First-principles data

| Compound | Space group | System | Method | Remark | Result |
|---|---|---|---|---|---|
| Si(111):H with one H per top Si | - | etch step (*Si)GeCl3 + Cl(g) → *Si• + GeCl4(g) (Cl• breaking the last Ge-Si back bond, from the Ge side), 1.15 nm² surface cell | RPBE//r2SCAN+rVV10 | r2SCAN+rVV10 missed its lab check on barriers; semilocal DFT tends to lower or remove radicals' barriers | activation barrier (from the adsorbed state) 0.28 eV |
| the reaction Al(CH3)2Cl* → Al(CH3)Cl* + CH3* on Al/Sc-terminated Al3Sc(111) precovered with 16.4 Al per nm² | - | 1.16 nm² cell | harmonic transition-state theory on RPBE//rev-vdW-DF2 | the saddle has no imaginary mode on a rigid slab; the surface itself rearranges; may be too fast, as any rise to the separated fragments isn't counted | log10 of the reaction probability per collision from the gas (300 °C) -2.7 |
| Si2N2O | - | recoil event initiated on the silicon sublattice, sinoite structure with axes ordered c < b < a, struck atom with 3 N and 1 O neighbours, 200-atom supercell at 0 K, kicked along [0.15 0.22 -1], 48° from pointing at a bonded neighbour, on a path that misses the N atom 3.1 Å ahead by 0.8 Å, one trajectory after a 61.6 eV recoil | r2SCAN molecular dynamics | - | kinetic energy of the struck atom (at 3.29 fs) 54.64 eV; kinetic energy of the struck atom (at 4.98 fs) 49.29 eV; kinetic energy of the struck atom (at 7.36 fs) 42.63 eV; kinetic energy of the struck atom (at 11.28 fs) 22.02 eV; kinetic energy of the struck atom (at 16.14 fs) 3.15 eV; kinetic energy of the struck atom (at 24.57 fs) 1.48 eV |
| anatase TiO2 | I41/amd | Al substitutional on Ti, spin magnetic moments of 1 and 0 μB in charge states 0 and -1, respectively | HSE06 | the same atoms are lower as another defect; such barriers missed their lab check, and real ones can be far lower | classical capture barrier from the configuration-coordinate curves (electron capture at charge 0) 0.30 eV |
| NaCl-type AlN with titanium substituting for 8.33% of the cations and carbon for 8.33% of the anions | - | zero stress, one Al44Ti4C4N44 special quasirandom structure (SQS) | HSE06 on r2SCAN+rVV10 geometries | the same calculation in r2SCAN+rVV10 missed its lab check | energy relative to the wurtzite phase 243.0 meV per formula unit |
| Zn/Ti co-substituted AlN in the layered hexagonal phase, kept flat, with cation-site fractions of 8.33% and 8.33%, respectively | - | +3% biaxial strain relative to the wurtzite phase's (0001) plane, one Al40Zn4Ti4N48 SQS cell | r2SCAN+rVV10 | - | mean Bader charge of Al 2.53 e; mean Bader charge of Zn 1.15 e; mean Bader charge of Ti 2.06 e; mean Bader charge of N -2.37 e |
| bare CoSi2(111), ending in a Si-Co-Si trilayer | - | ordered monolayer of the thiol C12H26S (R-SH → RS* + ½ H2, R = dodecyl), 5.47 × 10¹⁴ molecules/cm², 2 per cell | rev-vdW-DF2 | this kind of calculation missed its lab check; such tilts were far too large | mean tilt of the tails from the surface normal 8.5 degrees |
| wurtzite AlN | - | C substitutional on N complexed with a C substitutional on N, net charge +1, electron spin 1/2, roughly Cs local symmetry | r2SCAN on HSE06 geometries | this charge is never the stable one | net spin on all the Al atoms 0.22 electrons; net spin on all the C atoms 0.63 electrons; net spin on all the N atoms 0.15 electrons |
| wurtzite ZnO | - | Cu substitutional on Zn complexed with a S substitutional on O, energetically preferred configuration in each charge state | HSE06 | a charge isn't stable at this strain; not checked against measurements | change in formation energy at a hydrostatic volume change of +1.5% (charge +1, Fermi level at the valence band top) -166 meV; change in formation energy at -2% biaxial strain in the (001) plane (charge +1, Fermi level at the valence band top) 308 meV; change in formation energy at +2% biaxial strain in the (001) plane (charge +1, Fermi level at the valence band top) -308 meV; change in formation energy at -1% strain under uniaxial stress along [100] in the most favourable orientation (charge +1, Fermi level at the valence band top) 44 meV |
| zinc-blende ZnS | F-43m | N interstitial | DD-RSH-CAM | a lower state may be missing; this method missed its lab check | highest stable charge 1 e; lowest stable charge -1 e |
| amorphous In-Ga oxide (In:Ga = 1:2) | - | O atom (neighbours Ga at 1.85 Å (which has 4 O), Ga at 1.89 Å (4 O), Ga at 2.05 Å (5 O); 2.8 Å from the defect) at an O vacancy (charge +2; the missing O was bonded to 1 In and 2 Ga; nearest metals In at 2.1 Å, Ga at 2.2 Å, Ga at 2.4 Å, Ga at 3.0 Å and Ga at 3.7 Å) | r2SCAN with a full core hole | such values missed their lab check; a learned potential made the glass; includes a lasting rearrangement of the glass | shift of the onset of the O K-edge absorption (relative to the same atom without the defect) 0.46 eV; shift of the centroid of the O K-edge absorption (relative to the same atom without the defect) 0.13 eV |
| gaseous BMe2(NHtBu) | - | name: (tert-butylamino)dimethylborane | binary-encounter-Bethe (BEB) theory on G0W0 levels//ωB97X-D3(BJ) | not checked against measurements | total electron-impact ionization cross section at 10 eV 0.0497 Å²; total electron-impact ionization cross section at 12 eV 0.472 Å²; total electron-impact ionization cross section at 15 eV 2.55 Å²; total electron-impact ionization cross section at 20 eV 7.78 Å²; total electron-impact ionization cross section at 30 eV 15.3 Å²; total electron-impact ionization cross section at 50 eV 21.4 Å² |
| beta-Ga2O3 | - | F substitutional on O complexed with a Mg substitutional on Ga, charge +1, spin 1/2, on the O site with 3 Ga at a mean 1.91 Å and the Ga site with 6 O at a mean 2.00 Å, about C1 symmetry, nucleus: Mg with 5 O at 1.96 to 2.13 Å and 1 F at 2.11 Å, part of the defect, 2.13 Å from the atom with the most spin | DD-PBE0 on HSE06 geometries | - | quadrupole coupling eQVzz/h of ²⁵Mg -10.8 MHz; net spin on the atom (in its Voronoi cell) -0.004 electrons |
| Ruddlesden-Popper Sr5Ti4O13 with 4 Sr replaced by Pb per 2 formula units | - | most stable configuration found, cell and ions fully relaxed, P-1 symmetry | DD-PBE0 on r2SCAN+rVV10 geometries | not checked against measurements | theoretical band gap 3.1 eV |
| encounter complex of Ti(CH3)Cl3 and (CH3)2NNH2 in the gas-phase protolysis yielding Ti(CH3N(CH3)NH)Cl3 and CH4 | - | calculated as a singlet | PBE0-D3(BJ)//ωB97X-D3(BJ) | not checked against measurements | enthalpy at 298 K relative to the separated reactants -63.4 kJ/mol |
| Si0.5Ge0.5(100), with OH on each dimer's Si and H on its Ge, on alternate sides of the row | - | F atom (bonded to B; one of 3 alike) of intact adsorbed BF3, coverage 0.82 per nm² | HSE06 ΔSCF on r2SCAN+rVV10 geometries | not checked against measurements; one random arrangement of the alloy | core-level F 1s binding-energy shift (relative to F bonded to B in gaseous BF3) -4.18 eV |